Simulation summary

When ring cleavage of surface-bound cyclo[CCCH(O)CHCHCH] to give the open-chain species CHCHCHCCCHO* on Rh(211) is calculated with RPBE//rev-vdW-DF2, the activation barrier from the adsorbed reactant is 0.77 eV.
When the surface reaction CHOH_ads → HCO_ads + H_ads on NiAl(110), Al/Ni termination is calculated with rev-vdW-DF2 (remark: this method missed its lab check), the activation barrier from the adsorbed reactant is 0.60 eV.
We ran RPBE//rev-vdW-DF2 on the surface reaction CHCN_ads → CH_ads + CN_ads over Mo(110) and found that its activation barrier from the adsorbed reactant is 0.44 eV.
We ran optB88-vdW//rev-vdW-DF2 on the elementary step CH3CCH* → CH3CC* + H* on Si-terminated MoSi2(10-11) (hexagonal phase) (remark: the same calculation in rev-vdW-DF2 missed its lab check; a much lower path may exist) and found that its activation barrier from the adsorbed reactant is 1.55 eV and its energy of the transition state relative to the gas-phase reactant is -1.01 eV.
When the surface reaction CCHCHC(O)CHC_ads → CHCHC_ads + CCHCO_ads over Ru(10-15) is calculated with RPBE//rev-vdW-DF2, the activation barrier from the adsorbed reactant is 0.35 eV.
We ran r2SCAN+rVV10//rev-vdW-DF2 on the elementary step cyclo-C6* → open-chain C6* over Al-terminated Al3Ti(110) (chain-C6: a chain of bare carbon atoms, ring-C6: a ring of bare carbon atoms) (remark: the same calculation in rev-vdW-DF2 missed its lab check; the surface itself rearranges) and found that its activation barrier from the adsorbed reactant is 0.81 eV.
When COH_ad → CO_ad + H_ad on IrSi (011) (Si-terminated, axes b < a < c) is calculated with optB88-vdW//rev-vdW-DF2 (remark: the same calculation in rev-vdW-DF2 missed its lab check), the activation barrier from the adsorbed reactant is 0.72 eV.
When Ti(NH)F3(a) → TiF3(a) + NH(a), TiN(100), N/Ti termination is calculated with RPBE//rev-vdW-DF2, the activation barrier from the adsorbed reactant is 2.49 eV.